Q: What does r²SCAN+U give for trigonal Sr2Ca4Mn5TiO18 (#147)?
A: The calculated density is 4.90 g cm⁻³ and the formation energy ΔEcp relative to the most competing phases is 24 meV atom⁻¹.